First-principles data

## Zn2SSe [P3m1], neutral zinc self-interstitial, 36-atom supercell, referenced to the pure elements
GGA-PBEsol results
defect formation enthalpy ΔHf: 2.64 eV

## AlBP2 [C2/m], (100) surface, 5.9 Å film
r²SCAN results
surface energy σ: 0.72 J/m2

## Fe3CoPdNi [Amm2], (010) surface, 5.5 Å film
GGA-PBEsol results
average nearest-neighbor distance: 2.453 Å
film thickness (nucleus to nucleus): 3.826 Å
shortest interatomic distance: 2.376 Å

## NbRe3S4Te4 [R3m], neutral S-on-Re antisite, 24-atom cell
GGA-PBEsol results
average outward displacement of the defect's nearest neighbors: -0.267 Å
maximum displacement of a host atom from its unrelaxed position: 0.312 Å

## Ti3Ta2NbC6 [C2/m], (100) surface, 9.3 Å film
r²SCAN results
work function: 3.98 eV

## MoTi4N5 [C2/m], neutral vacancy on the nitrogen sublattice (next to 2 Mo and 4 Ti), supercell size: 30 atoms
LDA results
density of states within about 0.4 eV of the Fermi energy: 0.404 states/eV per atom

## Al9WTi2 [P4/mmm], neutral vacancy on the aluminum sublattice (site 4 of 4), 24-atom supercell, referenced to the pure elements
r²SCAN results
remark: doubtful: it includes the strain energy of another functional's geometry
defect formation enthalpy ΔHf: 1.51 eV

## orthorhombic NiGe, (010) surface, film thickness 7.0 Å
r²SCAN results
work function: 4.66 eV

## NiRuMo [C2/m], (001) surface, film thickness 6.0 Å
GGA-PBEsol results
work function: 4.95 eV

## stannite HgCu2SiTe4, boron substituting for silicon, 1-in-4 replacement
revTPSS results
calculated occupied-unoccupied gap: 0.000 eV

## monoclinic ZrO2 [P21/c], (010) surface, 7.9 Å film
GGA-PBE results
average nearest-neighbor distance: 2.026 Å
film thickness (nucleus to nucleus): 6.836 Å
shortest interatomic distance: 1.931 Å

## MoWS3Se [P3m1], bismuth substituting for sulfur (site 2 of 3), 8.33% Bi doping
HSE06 results
remark: doubtful: the k-mesh, or the interpolation on it, may be too coarse
net magnetic moment of the simulation cell (spin only): 0.000 Bohr magnetons
maximum site-projected spin moment: 0.000 Bohr magnetons

## Nb3AsP2 [Imm2]
PET-OMat-S (machine-learned potential) results
mean atomic volume: 16.7 A^3/atom

## Cd4As2S [P3m1], (11-20) surface, film thickness 11.1 Å
GGA-PBE results
remark: doubtful: it includes the strain energy of another functional's geometry
surface energy σ: 0.19 J/m2

## PdAu3 [I4/mmm], neutral Au vacancy (site 1 of 2), 32-atom cell, Au-rich
SevenNet-l3i5 (machine-learned potential) results
defect formation enthalpy ΔHf: 0.80 eV

## Mg2SiO4 [Pbam], (010) surface, film thickness 13.2 Å
GGA-PBEsol results
VBM depth below vacuum: 5.87 eV

## GeSi2C2Sn [P3m1]
MACE-MPA-0 (machine-learned potential) results
remark: without LO-TO splitting
highest phonon wavenumber at q = 0 (without LO–TO splitting): 726 cm^-1

## Ga3InO6 [R3]
GGA-PBE results
remark: doubtful: it includes the strain energy of another functional's geometry
formation energy from the elements: -1.70 eV per atom

## Zn2SiO4 [I-42d], neutral vacancy on the zinc sublattice, 28-atom supercell, referenced to the pure elements
GGA-PBEsol results
defect formation enthalpy ΔHf: 6.43 eV

## BiKO3 [R-3c], (11-20) surface, film thickness 9.1 Å
GGA-PBE results
work function: 6.26 eV

## C [R-3m]
rVV10 results
a-axis lattice constant: 2.470 Å
c-axis lattice parameter: 20.63 Å

## SnSi4C5 [R3m]
LDA results
a-axis lattice constant: 3.160 Å
c-axis lattice parameter: 38.99 Å

## VRuO4 [Cmmm]
SevenNet-l3i5 (machine-learned potential) results
mean atomic volume: 10.7 A^3/atom

## ZrSiO4 [P321]
GGA-PBE results
a-axis lattice constant: 5.362 Å
c-axis lattice parameter: 9.990 Å
density: 2.447 g cm⁻³
average nearest-neighbor distance: 1.765 Å
average distance from Zr to its 4 nearest neighbors: 1.960 Å
expt.: ZrSiO4 (zircon (high), I41/amd): density 4.68 g/cm³

## PbSe, (001)-oriented film, ca. 9 Å thick
SCAN results
VBM depth below vacuum: 4.53 eV

## Ni2GeSi [P21/m], (001) surface, film thickness 5.8 Å
LDA results
remark: doubtful: it includes the strain energy of another functional's geometry
surface energy σ: 1.80 J/m2

## SnGe4SeTe4 [Cm], neutral Sn-on-Ge antisite (site 1 of 4), 30-atom cell, from the pure elements
MACE-MPA-0 (machine-learned potential) results
remark: doubtful: it includes the strain energy of another functional's geometry
defect formation enthalpy ΔHf: -0.23 eV

## WGeSi [I4mm]
PET-OMat-S (machine-learned potential) results
mean atomic volume: 14.5 A^3/atom

## GeSi4 [Imma], indium substituting for germanium, 1-in-6 replacement
GGA-PBE results
a-axis lattice constant: 3.911 Å
unit cell dimension b: 3.909 Å
c-axis lattice parameter: 27.93 Å
avg. dopant–NN distance (4 neighbors): 2.556 Å
volume change per atom: 1.644 %

## ScTaGe4 [F222], (110) surface, 4.4 Å film
MACE-MPA-0 (machine-learned potential) results
surface energy σ: 1.12 J/m2

## Hg2SSe [P63mc]
Stillinger-Weber (force field) results
compression modulus: 59 GPa

## GaCuAsBr [R3m], (11-20) surface, film thickness 8.1 Å
PBE+D4 results
electron affinity χ: 3.86 eV